First-principles data

formula	space group	case	theory	remark	substitution energy [eV]
GeSi5	P2/m	Al_Ge center, on 1 of 4 sublattice sites	MACE-MPA-0 (machine-learned potential)	-	0.42
HfSSe	P3m1	Cl_Se center, on 1 of 9 sublattice sites	r²SCAN+D3(BJ)	-	-0.49
LiFe2ZnAs2	P4mm	Ni_Li center, on 1 of 4 sublattice sites	MACE-MPA-0 (machine-learned potential)	-	0.93
Mg2ZnO3	P-3m1	Au_Zn center, on 1 of 4 sublattice sites	PBE+D3(BJ)	doubtful: it includes the strain energy of another functional's geometry	4.95
γ′-TaCo3	-	Nb_Ta center, on 1 of 8 sublattice sites	r²SCAN	-	0.31
La2AuAgAl6	Cmm2	Pb_Al center (next to 1 Ag and 4 Al), on 1 of 18 sublattice sites	RPBE	doubtful: it includes the strain energy of another functional's geometry	0.95
beta-TaNO	-	C_N center, on 1 of 8 sublattice sites	PBE	-	3.84
BaCu2As2	I4/mmm	Co substituting for Cu, 1 in 10	LDA	doubtful: it includes the strain energy of another functional's geometry	-0.22